Within PBEsol, GeSiAs2O (Cc) is found to have a hole effective mass (harmonic mean over directions) of 0.495 m_0, a polycrystalline shear modulus in the Voigt-Reuss-Hill approximation of 24.98 GPa, a polycrystalline Young's modulus (Hill) of 58.36 GPa, a Poisson's ratio (Voigt–Reuss–Hill average) of 0.168 and an isotropic aggregate V_P of 3.799 km/s.

tetragonal Al3AsSb2 (I-4m2) was studied in SCAN, where its hole effective mass (harmonic mean over directions) equals 0.203 m_0.